Simulation summary

At the r²SCAN+rVV10 level, ScGeNO2 (Imma, No. 74) shows a hole eff. mass (directional harmonic avg.) of 0.710 m_e. At the MS0 level, CaCd3Se2Te2 (P3m1, No. 156) shows a hole eff. mass (directional harmonic avg.) of 0.324 m_e.